DFT results

hcp chromium in #194
functional: DFT (PBEsol)
DOS near E$_F$ (about ±0.2 eV): 1.532 states/eV per atom
mean Fermi speed: 3.247 10⁵ m/s

CsCl-type RuSi in Pm-3m, -1.5% biaxial strain in the (110) plane
functional: DFT (PBEsol)
remark: without LO-TO splitting
highest phonon wavenumber at q = 0 (without LO–TO splitting): 290 cm⁻¹

VTaN$_2$ in #164
functional: MACE-MPA-0 (machine-learned potential)
remark: without LO-TO splitting
highest phonon wavenumber at q = 0 (without LO–TO splitting): 431 cm⁻¹

SnGe in #12, (001) in-plane biaxial strain of +2.25%, no out-of-plane cell relaxation
functional: GFN1-xTB (tight binding)
remark: without LO-TO splitting
highest phonon wavenumber at q = 0 (without LO–TO splitting): 206 cm⁻¹

Mo2SSe2Te in Pm, -1% uniaxial strain along [010]
functional: PET-OMat-S+D3(BJ) (machine-learned potential)
volume: 20.2 Å^3/atom

ZrSi$_2$O$_6$ in #21, at p = 4.5 GPa
functional: DFT (r2SCAN)
conduction-band effective mass: 0.58 m0

Ge$_2$Bi$_2$Te$_5$ in #8, under biaxial strain of -2.4% in the (001) plane
functional: PET-OMat-S (machine-learned potential)
volume: 33.1 Å^3/atom

SiGe in #156
functional: DFT (PBE)
computed smallest direct gap: 0.571 eV

InLiPBr in #160
functional: HSE06@PBE
computed smallest direct gap: 2.026 eV

Al$_2$Ga$_4$SbPAs$_4$ in #5, (001) in-plane biaxial strain of +2%, no out-of-plane cell relaxation
functional: DFT (PBEsol)
nearest-neighbor distance averaged over all atoms: 2.478 Å
minimum first-shell coordination distance d$_{min}$ of Ga: 2.436 Å
maximum distance from Ga to its first-shell neighbors: 2.615 Å

WMoTe4 in P-6m2
functional: PET-MAD-S 1.6+D3(BJ) (machine-learned potential)
lowest ω$_{opt}$(Γ) (< 0 if imaginary): 14.61 cm⁻¹

LaSO in #64
functional: DFT (r2SCAN)
lowest ω$_{opt}$(Γ) (< 0 if imaginary): 105.9 cm⁻¹